r²SCAN+rVV10 run on bare (001) surface of monoclinic WO3, etch step ClF3(g) → ClF (on 1 O) + 2 F (each on 1 W) (ClF3 breaking its Cl-F bond), 1.08 nm² supercell (remark: the saddle covers only part of the step; the saddle may be that of another motion) finished: transition-state Bader charge of the reacting W atom = 3.24 e, transition-state Bader charge of the reacting O atom = -0.81 e, transition-state Bader charge of the reacting Cl atom = 1.09 e, transition-state Bader charge of the reacting F atom = -0.65 e